Simulation summary

Q: What does optB88-vdW give for SnGeSiO6 (space group P312)?
A: The calculated band gap is 1.9 eV.

Task: estimate the r2SCAN0 result for Ba3Mg2As4 (space group C2/m) (at 3 GPa).
Answer: calculated band gap 0.3 eV

Q: What does DFT (PBEsol) give for monoclinic AlFe2Zr2 (space group C2/m)?
A: The calculated band gap is 0.0 eV.

Q: What does DFT (PBEsol) give for spinel nickel orthogermanate (at 12 gigapascals)?
A: The calculated band gap is 0.6 eV.